Simulation summary

MnFe₃B₂ (Fmm2, orthorhombic), (110) surface plane, 3.5 Å film by PET-OMat-S (machine-learned potential) => surface energy 2.6 J/m²
NbSiAs (P4/nmm), (100) surface, 3.5 Å film by PBEsol => surface energy 2.0 J/m²